Computed values

Compound, Space group, System, Theory, Remark, E_surf [J/m2], lab value
(1 1 0)-oriented tetragonal germanium(IV) oxide surface, -, 15.6 Å film, GGA-PBE, doubtful: it includes the strain energy of another functional's geometry, 0.86, -
(0 1 0)-oriented monoclinic FeSTe surface, P21/c, 8.9 Å film, GGA-PBE, doubtful, 0.39, -
(1 0 0)-oriented tetragonal AsSiTa surface, P4/nmm, 3.5 Å film, PET-OMat-S (machine-learned potential), -, 1.45, -
(0 1 0)-oriented orthorhombic NbO4W surface, Cmmm, 10.6 Å film, r2SCAN meta-GGA, -, 1.42, -
(0001)-oriented 4H hexagonal metallic silver surface, -, 16.5 Å film, GGA-PBEsol, -, 0.99, Ag (Fm-3m): mean surface energy = 1.13 J/m² (solid-vapor interface)
(11-20)-oriented trigonal CdHgSeTe surface, P3m1, 8.9 Å film, GGA-PBEsol, -, 0.17, -
(11-20)-oriented trigonal In2NP surface, P3m1, 3.8 Å film, PBE+D3(BJ), doubtful: it includes the strain energy of another functional's geometry, 0.62, -
cubic NaAsF6 (sodium hexafluoroarsenate(V)), Fm-3m, "(0 0 1) facet, 8.1 Å film", DFT-LDA, doubtful: it includes the strain energy of another functional's geometry, 0.14, -